First-principles data

At the r2SCAN+rVV10 level, an isolated molybdenum adatom on the (111) surface of copper subjected to 1.5% tensile biaxial strain shows a nearest Cu neighbor distance in the transition-state geometry of the most favorable hop of 2.53 angstrom, a zTS − z_top(clean) for the lowest-barrier hop of 2.06 angstrom, a Bader charge at the transition state for the most favourable hop of 0.39 e and an absolute value of the Hirshfeld-projected spin moment on the adatom, easiest-hop TS of 4.27 Bohr magnetons.

At the r²SCAN level, a Tc-for-Ga substitution in zincblende GaP (F-43m, #216) (total magnetic moment 1 μB for q = +1 and 0 μB for q = 0) shows a ΔQ (+1/0) of 0.92 amu^½ Å and a largest atom displacement on changing charge state, +1/0 of 0.03 angstrom.